Q: What does MACE-MPA-0 (machine-learned potential) give for MnPd4Cu3Ni (space group Fmm2)?
A: The polycrystalline transverse sound velocity is 2.472 km s⁻¹ and the θD from the mean sound velocity is 344.3 K.

Task: estimate the r2SCAN+SOC result for Ti substituting for Hf in HfZr2MoN4 (space group P3m1) (1 in 4) (remark: doubtful: it includes the strain energy of another functional's geometry).
Answer: energy of substitution -0.06 eV

Q: What does PBEsol give for Cs4AsP5 (space group Cm) (remark: doubtful: the cell and its end members may not have kept one structure)?
A: The ΔE_mix vs. Fmmm Cs2As3 and Fmmm Cs2P3 is 9.230 meV atom⁻¹.

Q: What does HSE06 give for a Mn-for-Ni substitution (MnNi) in Zr2NiAl8 (space group P4/mmm) (1 in every 4 substituted)?
A: The electronic density of states near the Fermi level (within about 0.4 eV) is 0.306 states/eV per atom.

Task: estimate the PBEsol result for the (110) surface of YSc4 (space group I4/m) (20.7 Å film).
Answer: calculated VBM–CBM gap 0.00 eV

Q: What does HISS give for a Bi-for-Rh substitution (BiRh) in ZnRhF6 (space group R-3) (1 in every 4 substituted)?
A: The calculated energy gap between occupied and unoccupied states is 0.892 eV, the net μ_spin per cell is 4 μ_B and the highest spin moment of any atom is 0.719 μ_B.

Q: What does PET-OMat-S (machine-learned potential) give for Pb substituting for In (next to 1 P and 3 Sb) in In3Ga3PSb5 (space group Cm) (1 in 9)?
A: The energy of substitution is 0.83 eV.

Task: estimate the r2SCAN result for an Ag-for-Mg substitution (AgMg) in SrCa2MgAu4 (space group R-3m) (1 in every 4 substituted).
Answer: cell length a 5.005 Å, lattice parameter c 26.42 Å, ⟨dNN⟩ (dopant site, 8-fold coordination) 3.156 Å and lattice volume change on a per-atom basis 0.646 %

Q: What does LDA give for Ge substituting for Mo in A15 Mo3Sn (space group Pm-3n) (1 in 24)?
A: The electronic density of states near the Fermi level (within about 0.4 eV) is 0.604 states/eV per atom.

Q: What does LDA give for Sr4Pt2Cd6Al5Ga3 (space group Fmm2)?
A: The electronic density of states near the Fermi level (within about 0.4 eV) is 0.444 states/eV per atom.

Task: estimate the r2SCAN result for a Hf-for-Pb substitution (HfPb) in clausthalite (PbSe) (1 in every 16 substituted).
Answer: cell length a 6.153 Å, ⟨dNN⟩ (dopant site, 6-fold coordination) 2.736 Å and lattice volume change on a per-atom basis -1.219 %

Q: What does r2SCAN give for B20 PtAl?
A: The cell length a is 4.878 Å.
Experimentally, PtAl (P213) has a = 4.855 Å (B20).